Task: estimate the r2SCAN+SOC result for Na2YScSeS3 (Pm).
Answer: formation energy -2.05 eV per atom

Q: What does HSE06 give for TiTa5 (C2/m, No. 12)?
A: The density of states within about 0.2 eV of the Fermi level is 1.119 states/eV per atom.